Computed values

- Mn3Cr3Sn2O16 (Cm, No. 8): r2SCAN+U net magnetic moment 0.62 μB per atom
- La2CdIn (Fm-3m, No. 225): r2SCAN meta-GGA net magnetic moment 0.22 μB per atom
- CeMn4Al8 (I4/mmm, No. 139): r2SCAN meta-GGA net magnetic moment 0.00 μB per atom
- K2MnI5 (I4mm, No. 107): r2SCAN+U+rVV10 net magnetic moment 0.50 μB per atom